[DFT-r2SCAN] Ca₂CuGaRh (Imm2): states at the Fermi level = 0.46 per eV per atom
[DFT-r2SCAN] Pr₂Zn₁₇ (R-3m): states at the Fermi level = 0.20 per eV per atom